With DFT-r2SCAN, we obtain for La2RhPt3Si4 in P-4m2, tetragonal a DOS at EF with SOC of 0.47 per eV per atom and a cohesive energy with SOC of 5.88 eV/atom.
Calculations on La6SbP4 in Cmcm, orthorhombic with r2SCAN+rVV10 yield an average QTAIM atomic volume of La of 25.1 Å^3, an average QTAIM atomic volume of Sb of 46.9 Å^3 and an average QTAIM atomic volume of P of 32.6 Å^3.
With r2SCAN+rVV10 shifted to the HSE06 gap, we obtain for Ba2SiTe2Se2 in P21/m a calculated absorption threshold measured from the band-gap energy of 0.48 eV, a threshold energy for direct absorption of 10 per micrometer of 3.15 eV, an α at 589 nm (direct transitions only) of 0.00 per μm and a limiting efficiency of a 0.5-micrometre-thick solar cell based on the direct absorption spectrum of 7.2 %.
With DFT-r2SCAN, we obtain for BaPt4Zn6 in P-6m2, hexagonal a PDOS(EF) of barium 5d orbitals per eV per atom of Ba of 0.55, a PDOS(EF) of platinum 5d orbitals per eV per atom of Pt of 0.20 and a PDOS(EF) of zinc 3d orbitals per eV per atom of Zn of 0.009.
Calculations on Co5AuS8 in F-43m, cubic with DFT-r2SCAN yield a shear modulus μ of 48.4 GPa, a Young's modulus of elasticity of 128 GPa, a Poisson's ratio ν of 0.32, a density of 5.69 g/cm³, a bulk modulus (K) of 116 GPa and a Ranganathan–Ostoja-Starzewski anisotropy index of 0.00.
Calculations on KUTaS6 in P312, trigonal with DFT-HSE06 yield a calculated minimum direct energy gap of 1.78 eV, a calculated band gap including spin-orbit coupling of 1.52 eV and a calculated lowest direct energy gap with spin–orbit effects of 1.52 eV.
Calculations on ordered Hg0.5Cd0.5I2 in P-4m2, tetragonal with r2SCAN+rVV10 yield a mean atomic volume of 40.5 Å³/atom.
With DFT-HSE06, we obtain for La2Mo2O7 in I4_1/a, tetragonal a calculated minimum direct energy gap of 1.35 eV.
Calculations on SrSc3(BO3)4 in R32 with DFT-r2SCAN yield a PDOS(EF) of strontium 4d orbitals per eV per atom of Sr of 0.045, a PDOS(EF) of scandium 3d orbitals per eV per atom of Sc of 0.064, a PDOS(EF) of boron 2p orbitals per eV per atom of B of 0.009 and a PDOS(EF) of oxygen 2p orbitals per eV per atom of O of 0.52.
With r2SCAN+rVV10, we obtain for AuIBr in P-1, triclinic a density of electronic states at εF of 0.50 per eV per atom.
With DFT-r2SCAN, we obtain for MgZr3Pd4 in I4/mmm a Bader partial charge averaged over Mg sites of 1.57 e, a Bader partial charge averaged over Zr sites of 1.52 e and a Bader partial charge averaged over Pd sites of -1.53 e.
Calculations on BaInAl in C2/m with DFT-r2SCAN yield a bare plasma frequency ωpl of 2.02 eV, a square root of the mean-square Fermi velocity of 5.90 ×10⁵ m/s, an electrical resistivity times electron MFP of 76.4 ×10⁻¹⁶ Ω m², a lowest plasma frequency ωp of 1.56 eV, an ωp,max of 2.51 eV and a best-axis ρλ of 52.7 ×10⁻¹⁶ Ω m².
With DFT-r2SCAN, we obtain for ordered LiMg0.5Hg0.5F4 in Cmmm, orthorhombic a hole effective mass along the a axis of 1.4 mₑ, a hole effective mass along b of 11 mₑ and an effective hole mass along the crystallographic c axis of 30 mₑ.
Calculations on Rb4CeSc3Te8 in R-3m with r2SCAN+rVV10 yield a calculated band-gap energy of 0.57 eV.
Calculations on Na5FeF8 in Cmmm, orthorhombic with r2SCAN+U shifted to the HSE06 gap yield a threshold energy for direct absorption of 1 per micrometer of 5.97 eV, a calculated absorption threshold measured from the band-gap energy of 0.83 eV, a threshold energy for direct absorption of 10 per micrometer of 6.61 eV, an α at 589 nm (direct transitions only) of 0.00 per μm and a limiting efficiency of a 0.5-micrometre-thick solar cell based on the direct absorption spectrum of 0.0 %.
Calculations on SrHfS3 in C2/m, monoclinic with DFT-r2SCAN yield a K/G of 1.61, a longitudinal wave speed cL of 4.18 km/s, a transverse wave speed cT of 2.44 km/s, a mean acoustic wave velocity of 2.71 km/s, a θ_Debye of 278 K and a minimum lattice thermal conductivity of 0.60 W/mK.